DFT results

When K2Cu2SnTe4 in #72 is calculated with r²SCAN+rVV10, the formation energy is -0.54 eV/atom.